{"formula": "BaV2O6·H2O", "sg": "P212121", "xc": "r2SCAN+D4", "isotropic modulus of rigidity [GPa]": 18.1, "aggregate Young's modulus [GPa]": 46.2, "ν_iso": 0.278, "elastic constant C11 [GPa]": 62.3, "elastic constant C12 [GPa]": 31.6, "elastic constant C13 [GPa]": 25.1}